When RuCu3Ni2Pt2 (I4mm, tetragonal) is calculated with DFT (r2SCAN) (remark: doubtful), the highest zone-centre vibration of the computed cell is 249.1 cm⁻¹ and the energy of mixing from PtNiCu2 and PtNiRu2 in the P4mm structure is 109.4 meV/atom. When the (001) surface plane of CuRh6Mg5 (Immm, orthorhombic) (d_slab = 19.4 Å) is calculated with HSE12, the work function is 4.28 eV. When Hf2ZrSeS5 (Cm, monoclinic) is calculated with r2SCAN+D3(BJ), the bulk modulus is 38 GPa. When a neutral Li-on-Al antisite (Li(Al)) in AlPtLi2 (F-43m, cubic) (periodic cell with 64 atoms) is calculated with DFT (r2SCAN) (remark: doubtful), the density of states within about 0.4 eV of the Fermi level is 0.327 states/eV per atom.